Simulation summary

At the r²SCAN+SOC level, Ba5SrMg4 in P4/mmm shows a mean density of states in a window of roughly ±0.4 eV centred on E_F of 1.010 states/eV per atom.
According to r²SCAN+D3(BJ), Cu substituting for Te in hexagonal GaTe in P63/mmc (1 in 16) has a unit cell dimension a of 4.045 Å, a cell parameter along the c axis of 16.83 Å, a mean dopant-site bond length (CN = 3) of 2.442 Å and a relative variation of the volume per atom of -2.209 %.
According to DFT-HSE06, a silver-for-magnesium substitution (Ag_Mg) (site 2 of 2) in Mg2Zn5S7 in R3m, #160 (substituted fraction x = 1/6) (remark: doubtful: it includes the strain energy of another functional's geometry) has a substitution energy E_sub of 4.3 eV.
At the HISS level, a (100)-oriented surface of orthorhombic SrNbO3 (thickness t = 5.7 Å) (remark: doubtful: it includes the strain energy of another functional's geometry) shows a surface formation energy of 1.2 J/m2.
At the rev-vdW-DF2 level, Mg6YAg4 in P-6m2, #187 shows a mean density of states in a window of roughly ±0.4 eV centred on E_F of 0.443 states/eV per atom.
At the r²SCAN+SOC level, a (100)-oriented surface of HfNb4N5 in I4/m, #87 (thickness t = 14.1 Å) shows a computed VBM–CBM gap of 0.0 eV.
At the MACE-MPA-0 (machine-learned potential) level, ScZrTiAl in P4/nmm, #129 shows a lowest optical phonon frequency at Γ (imaginary shown as negative) of 112.8 cm⁻¹.
At the PBEsol+SOC level, the (101) surface of Co3Si in I4/mcm (4.0 Å film) shows a surface formation energy of 2.2 J/m2.
According to DFT-r2SCAN, a neutral vanadium vacancy (Vac_V) in VFe2Pt9 in P4/mmm, #123 (48-atom host supercell, chemical potentials taken from the elemental phases) has an E_form of 2.4 eV.
According to rMS-RPBEl, the (010) surface of In4Bi in C2/m (4.7 Å film) (remark: doubtful) has an E_vac − E_F of 4.2 eV.
According to BEEF-vdW, a neutral tantalum vacancy (V_Ta) (next to 4 Ta and 4 Ti) in TiTa3 in P4/mmm, #123 (32-atom simulation cell) has a mean density of states in a window of roughly ±0.4 eV centred on E_F of 1.468 states/eV per atom.
According to DFT-r2SCAN, a (11-20)-oriented surface of K4CdBi2 in R-3m, #166 (thickness t = 12.2 Å) has a surface formation energy of 0.2 J/m2.